Computed values

* cubic Mo15Ti (space group Pm-3m, #221): hybrid DFT (HSE06) polycrystalline P-wave velocity 6.725 km/s, aggregate shear-wave velocity VS 3.614 km/s, ΘD (elastic) 483.1 K
* Rb2ScRuO6 (space group Fm-3m): MACE-MPA-0 (machine-learned potential) polycrystalline P-wave velocity 6.492 km/s, aggregate shear-wave velocity VS 3.633 km/s, ΘD (elastic) 504.5 K
* VMnFe4 (space group F-43m), on the lattice of VMoFe4: PET-OMat-S (machine-learned potential) polycrystalline P-wave velocity 5.628 km/s, aggregate shear-wave velocity VS 3.129 km/s, ΘD (elastic) 452.5 K
* cubic In4CdZn3La4Mg4 (space group P-43m, #215): PET-OMat-S (machine-learned potential) polycrystalline P-wave velocity 3.681 km/s, aggregate shear-wave velocity VS 1.938 km/s, ΘD (elastic) 219.6 K
* Na3N (space group Pm-3m): CHGNet 0.3.0 (machine-learned potential) polycrystalline P-wave velocity 5.623 km/s, aggregate shear-wave velocity VS 2.230 km/s, ΘD (elastic) 253.8 K
* tetragonal AlPt2Cr (space group P4/mmm, #123): DFT-PBEsol polycrystalline P-wave velocity 4.942 km/s, aggregate shear-wave velocity VS 2.688 km/s, ΘD (elastic) 367.9 K
* cubic Al12NbTa3 (space group Im-3m, #229): SevenNet-0 (machine-learned potential) polycrystalline P-wave velocity 4.881 km/s, aggregate shear-wave velocity VS 1.659 km/s, ΘD (elastic) 223.0 K
* rock-salt LaS (space group Fm-3m): PET-OMat-S (machine-learned potential) polycrystalline P-wave velocity 4.614 km/s, aggregate shear-wave velocity VS 2.354 km/s, ΘD (elastic) 267.1 K [experiment: Debye temperature 276 K (NaCl type, calorimetric, from specific heat at helium temperatures)]